First-principles data

At the transition-state theory on optB88-vdW//r²SCAN+rVV10 level, the reaction Ru(EtCp)2 → Ru(EtCp)* + EtCp* (Ru(EtCp)2 = bis(ethylcyclopentadienyl)ruthenium) on a-InGaZnO₄ with a surface OH coverage of 6.9 per nm² (1.16 nm² supercell, gas pressure 10 Pa) (remark: r2SCAN+rVV10 missed its lab check on sticking probabilities; crowded by its periodic images; one patch of a glass that a learned potential made; the saddle covers only part of the step; the slab has a lower form; with estimated vibrations) shows a log10(k/s⁻¹) from the adsorbed state at 250 °C of -8.5.

According to rev-vdW-DF2//r²SCAN+rVV10, the etch step (*O)3SiF + HBr(g) → (*O)2SiBrF + *OH (HBr breaking the Si-O back bond) on α-cristobalite SiO₂(101) at a single-silanol coverage of 4.9 groups/nm² (simulation cell of 1.63 nm²) (remark: not checked against measurements) has a reactant adsorption energy (negative if bound) of -0.29 eV, a relative energy of the product (separated reactants = 0) of 0.86 eV and a reaction energy at the most favourable site found (product relative to separated reactants) of 0.15 eV.